Computed values

compound & symmetry & case & functional & remark & result & experiment \\
\hline
TiS$_2$ (titanium(IV) sulfide) & I$\bar{4}$2d & (110) surface plane, 5.7 Å film & DFT-PBEsol & - & CBM depth below vacuum 5.43 eV & - \\
Nb$_2$Ti$_2$HfC$_2$N$_3$ & Imm2 & - & PET-OMat-S (machine-learned potential) & - & transverse sound velocity v$_t$ of the polycrystalline aggregate 4.312 km/s; θ$_D$ from elastic constants 644.1 K & - \\
Ni$_2$GeSi & Pmn2$_1$ & - & MACE-MPA-0 (machine-learned potential) & - & frequency of the lowest Γ-point optical mode (negative values denote imaginary frequencies) 119.0 cm^-1 & - \\
CaCdBr4 & P2/m & sheet, 1 layer & DFT (LDA) & - & energy of cleavage 0.14 J m-2 & - \\
Y2ScAlN4 & Cm & - & hybrid DFT (HSE06) & - & computed electronic band gap 2.86 eV & - \\
GaTlSeTe & R3m & 2D sheet, 2 layers & rev-vdW-DF2 & doubtful & CBM depth below vacuum 5.78 eV & - \\
Ni3PdGe2Si2 & Pm & - & PET-OMat-S (machine-learned potential) & - & E$_{form}$ -0.37 eV per atom & - \\
MoPAs & Cmc2$_1$ & (010) surface plane, 5.8 Å film & DFT-PBEsol & - & workfunction 4.85 eV & - \\
Sn$_2$GeSi & P3m1 & neutral missing Sn atom ($\mathrm{V_{Sn}}$) (next to 1 Ge and 3 Sn), 36-atom cell, from the pure elements & DFT-PBE & - & ΔE$_f$ -0.03 eV & - \\
hexagonal LaCl3 & P63/m & - & r²SCAN+D3(BJ)-ATM & - & direction-averaged optical dielectric constant 3.583; n$_∞$ (orientational average) 1.893; Δn (n$_e$ − n$_o$) 0.078 & electronic permittivity = 3.71 (hexagonal, single crystal, along c, IR reststrahlen reflection fit), refractive index = 1.9 (at 335 nm, at emission peak wavelength) \\
monoclinic GaInO$_3$ & - & (100) surface plane, 19.1 Å film & MACE-MPA-0 (machine-learned potential) & - & specific surface energy 0.40 J m-2 & - \\
InAl$_5$P$_6$ & Cm & (010) surface plane, 5.9 Å film & DFT-PBEsol & - & average nearest-neighbour interatomic distance 2.361 Å; separation of the film's two opposite outermost atomic planes 4.584 Å; shortest nearest-neighbor distance 2.332 Å & - \\
Al$_3$SbAs$_2$ & P3m1 & (11$\bar{2}$0) surface plane, 4.2 Å film & HSE06@PBE & - & computed electronic band gap 2.43 eV & - \\
In$_2$Ga$_2$AsPSb$_2$ & Pm & - & B3LYP & doubtful: it includes the strain energy of another functional's geometry & ΔH$_{mix}$ relative to GaInAsSb (P3m1) and GaInPSb (P3m1) 2.457 meV atom⁻¹ & - \\
Bi$_2$O$_2$Se (bismuth oxyselenide) & I4/mmm & (101) surface plane, 11.1 Å film & PBE+D3(BJ) & - & IP 4.51 eV & Bi2O2Se (I4/mmm): ionisation energy = 5.1 eV (n-type, valence band level) \\
Sn$_2$ZrPbO$_8$ & Cmm2 & - & PBE0 & - & computed electronic band gap 3.38 eV & - \\